First-principles data

PET-MAD-S 1.6 (machine-learned potential) gives the Si$_{C}$ defect (next to 3 Ta and 3 V) in HfTaVC$_{2}$ (R3m, No. 160) (1 out of 14) a ΔE$_{sub}$ of 2.55 eV.
r2SCAN predicts that the (100) surface of Cd6S5Te (C2) (6.3 Å film) has a surface energy of 0.47 J/m².
HSE12 gives ScZn$_{2}$Ga$_{2}$ (I4/mmm, No. 139) a mean density of states in a window of roughly ±0.4 eV centred on E$_{F}$ of 0.180 states/eV per atom.
HSE06 predicts that the (110) facet of Zr$_{3}$Co$_{2}$Ga$_{4}$ (C2/m, No. 12) (slab thickness = 14.9 Å) (remark: doubtful: it includes the strain energy of another functional's geometry) has a surface energy of 1.90 J/m².
r2SCAN predicts that a neutral Cu vacancy in KCuHfS3 (Cmcm) (36-atom cell) (remark: doubtful: the moment doesn't fit the electron count, so bands are partly filled on this k-mesh) has a net spin magnetic moment per cell of 0.609 Bohr magnetons and a maximum local spin moment of 0.070 Bohr magnetons.
MACE-MPA-0+D3(BJ) (machine-learned potential) predicts that Ga$_{2}$In$_{6}$Sb$_{5}$PAs$_{2}$ (Cm, No. 8) has a longitudinal wave speed c$_{L}$ in a polycrystal of 3.701 km s⁻¹, a polycrystalline shear wave velocity of 1.874 km s⁻¹ and an elastic-constant Debye temperature T$_{D}$ of 200.1 K.
PBEsol predicts that the (010) facet of CsCNSe (Pnma, No. 62) (slab thickness = 9.5 Å) has a surface energy of 0.09 J/m².
HSE06 predicts that Re substituting for Si in orthorhombic BeSiN2 (Pna21) (1 in 8) has a calculated maximum gap around the Fermi energy of 2.094 eV, a calculated ε(lowest unoccupied) − ε(highest occupied) of 1.708 eV and a net spin magnetic moment per cell of 1 Bohr magnetons.
HSE12 gives the (010) facet of BeZnTe$_{2}$ (Pna2$_{1}$, No. 33) (slab thickness = 12.4 Å) (remark: doubtful: it includes the strain energy of another functional's geometry) a surface energy of 0.31 J/m².
r2SCAN+D3(BJ) gives Zr$_{3}$TaSe$_{7}$Te (Cm, No. 8) a length of lattice vector a of 14.23 Å, a lattice parameter b of 3.719 Å and a length of lattice vector c of 12.92 Å.
TM gives the Ag$_{Te}^{0}$ defect (next to 4 Ni) in AgNi$_{5}$Te$_{8}$ (I$\bar{4}$m2, No. 119) (pure-element reservoirs, 28-atom supercell) (remark: doubtful: it includes the strain energy of another functional's geometry) an energy of formation of 1.84 eV.
HISS+SOC predicts that a slab model of the (11$\bar{2}$0) surface of MgIr$_{2}$Zn$_{6}$ (approximately 7 Å in thickness, {10-10}-oriented in the parent hexagonal frame, cadmium in place of the outermost zinc) has a calculated band-gap energy of 0.00 eV.